DFT results

revPBE run on Ge2SeTe, freestanding sheet (remark: doubtful: it includes the strain energy of another functional's geometry) finished: E_mix (reference: GeTe and GeSe sheets of the same type) = 5.688 meV/atom